DFT results

Calculations on Ba3Li4Si2N6 [#12] with r²SCAN yield a V/N of 13.4 Å3/atom. Calculations on Ni2RuRh [I-4m2] with r²SCAN yield an occupation n_3d per Ni atom of 8.8, a barycentre of the filled part of the Ni 3d band referenced to the Fermi energy of -2.00 eV, an occupation n_4d per Ru atom of 7.3, a barycentre of the filled part of the Ru 4d band referenced to the Fermi energy of -3.18 eV, an occupation n_4d per Rh atom of 8.2 and a barycentre of the filled part of the Rh 4d band referenced to the Fermi energy of -3.47 eV. Calculations on AlIr3Sc2 [#194] with r²SCAN yield an absorption cross section per particle volume (C_abs/V) for a small sphere immersed in water, 400 to 700 nm of 13 μm²/μm³ and an absorption cross section per particle volume (C_abs/V) for a small sphere immersed in water, 700 to 1350 nm of 4.6 μm²/μm³. With r²SCAN, we obtain for Bi3O4F [#5] a r2SCAN band gap without spin-orbit coupling of 2.97 eV.